- tetragonal WSi2 [I4/mmm], Ni substituting for Si, 1 in 18: GGA-PBE length of lattice vector a 3.213 angstrom, unit-cell edge length c 7.944 angstrom, average of the 10 shortest interatomic distances from the doping site 2.599 angstrom, lattice volume change on a per-atom basis -0.087 %
- YLuF6 [P2/m], Hf substituting for Y, 1 in 4: GGA-PBEsol (remark: doubtful) length of lattice vector a 4.243 angstrom, lattice constant b 3.844 angstrom, average of the 8 shortest interatomic distances from the doping site 2.188 angstrom
- ordered In₀.₂₅Ga₀.₇₅Se₀.₅S₀.₅ [P3m1], cadmium substituting for gallium (next to 1 Ga and 3 S), 1 in every 12 substituted: PBE+D3(BJ) length of lattice vector a 3.791 angstrom, unit-cell edge length c 15.70 angstrom, average of the 4 shortest interatomic distances from the doping site 2.532 angstrom, lattice volume change on a per-atom basis 0.645 %
- TaVC [P3m1], chlorine substituting for carbon, 1 in every 9 substituted: GGA-PBE length of lattice vector a 3.060 angstrom, unit-cell edge length c 4.747 angstrom, average of the 6 shortest interatomic distances from the doping site 2.302 angstrom, lattice volume change on a per-atom basis 2.636 %
- SiC [P3m1], boron substituting for carbon (site 3 of 5), 20% B-doped: GGA-PBEsol length of lattice vector a 3.094 angstrom, unit-cell edge length c 13.04 angstrom, average of the 4 shortest interatomic distances from the doping site 2.011 angstrom, lattice volume change on a per-atom basis 4.021 %
- Na2LiN3C3O3 [Cm], P substituting for N (site 1 of 2), 1 in 9: GGA-PBE length of lattice vector a 6.420 angstrom, lattice constant b 11.00 angstrom, unit-cell edge length c 5.576 angstrom, mean nearest-neighbor distance d_NN of the dopant site 1.605 angstrom, lattice volume change on a per-atom basis 5.260 %
- TaNbRu₅Co [Immm], vanadium substituting for niobium, 1 in every 4 substituted: GGA-PBE length of lattice vector a 5.447 angstrom, lattice constant b 5.454 angstrom, unit-cell edge length c 7.677 angstrom, average of the 12 shortest interatomic distances from the doping site 2.668 angstrom, lattice volume change on a per-atom basis -0.857 %
- ScInGa₂O₆ [R3], cadmium substituting for indium, 1 in every 4 substituted: GGA-PBE length of lattice vector a 5.290 angstrom, unit-cell edge length c 14.01 angstrom, average of the 6 shortest interatomic distances from the doping site 2.286 angstrom, lattice volume change on a per-atom basis 0.358 %